Q: What does DFT (LDA) give for KAlSeS [C2] (remark: doubtful: it includes the strain energy of another functional's geometry)?
A: The energy of mixing from KAlS2 and KAlSe2 in the C2 structure is 6.331 meV/atom.

Q: What does DFT (LDA) give for K2Al2Se3S [P1] (remark: doubtful: it includes the strain energy of another functional's geometry)?
A: The energy of mixing from KAlS2 and KAlSe2 in the C2 structure is 4.238 meV/atom.